crystal	case	functional	remark	ΔE$_{b}$ (positive if bound) with respect to H_i 6.8 Å deep in the 4H-SiC, E$_{F}$ = E$_{VBM}$(4H-SiC) [eV]	H trapping energy relative to the H interstitial 6.8 Å into 4H-SiC (positive = bound), E$_{F}$ at the gap center of 4H-SiC [eV]
C on Si's site with added H near the interface of nitrided SiO2 on 4H-SiC(11-20)	0.9 Å from interface 1, 4H-SiC side	r2SCAN	one site in one model; the passivant doesn't stay bonded at the defect; not checked against measurements	3.26	3.26